DFT results

With PBEsol, we obtain for the (110) facet of CuNiTi (I4mm, No. 107) (8.9 Å film) a workfunction of 4.6 eV. With PBE, we obtain for the (010) facet of W2GeSi3 (Amm2, No. 38) (4.6 Å film) a workfunction of 4.6 eV.